Task: estimate the ωB97M-V//r2SCAN+rVV10 result for the reaction Hf* + 4 F* + 4 Si(CH3)3(OCH3)(g) → Hf vacancy + Hf(OCH3)4(g) + 4 SiF(CH3)3(g) at a top Hf atom (originally bonded to 6 F) on amorphous HfF₄ (1.39 nm² supercell) (remark: r2SCAN+rVV10 missed its lab check on which materials etch; one site of one small amorphous model).
Answer: overall reaction energy per removed atom 2.77 eV

Q: What does ωB97M-V//r2SCAN+rVV10 give for the reaction Hf* + 4 F* + SiH4(g) → Hf vacancy + HfHF3(g) + SiH3F(g) at a top Hf atom (originally bonded to 6 F; already out on the surface, 6.3 Å from its lattice site) on fluorinated m-HfO₂(1̄11) with 18.3 F/nm² (with surface reconstruction, 1.31 nm² surface cell) (remark: r2SCAN+rVV10 missed its lab check on which materials etch; the surface has many rebuilt forms, and lower ones may exist; the surface is metastable, as it has a lower form)?
A: The overall reaction energy per removed atom is 3.49 eV.